According to PBEsol, tetragonal In3GaAl2Sb6 (P-4m2) ((001)-plane biaxial strain: +1%) has a wavenumber of the lowest-lying optical phonon at the Brillouin zone centre (negative if imaginary) of 34.43 cm^-1.
According to PET-OMat-S (machine-learned potential), tetragonal ordered CoGa0.5Al0.5 (P4/mmm) has a wavenumber of the lowest-lying optical phonon at the Brillouin zone centre (negative if imaginary) of 183.6 cm^-1.